First-principles data

Formula  Symmetry  Functional  Theoretical energy gap [eV]
C8H7BrO2  P-1  DD-r2SCANH  5.08